Computed values

We ran EAM (force field) on Ti<sub>2</sub>MoPd(110) surface (#225) (8.8 Å film) and found that its surface energy is 1.51 J/m².
When v<sub>La</sub><sup>0</sup> in La<sub>2</sub>ZnVO<sub>6</sub> (#148) (30-atom cell, from the pure elements) is calculated with r²SCAN+rVV10 (remark: doubtful: it includes the strain energy of another functional's geometry), the defect formation energy is 7.57 eV.
We ran TASK on As<sub>Se</sub> (site 3 of 5) in Zn<sub>6</sub>Se<sub>5</sub>Te (#8) (1 in 15) and found that its theoretical widest gap near the Fermi level is 2.430 eV and its theoretical gap between filled and empty levels is 0.000 eV.
We ran optB88-vdW on Ru substituting for Sn in L12 Pd3Sn (Pm-3m) (1 in 8) (remark: doubtful: the moment doesn't fit the electron count, so bands are partly filled on this k-mesh) and found that its net spin moment of the cell is 3.494 μB and its largest spin moment on one atom is 2.034 μB.